DFT results

Q: What does HSE give for InCuRhMg [Pmmm]?
A: The lowest zone-centre optic mode frequency (negative when imaginary) is 57.46 1/cm.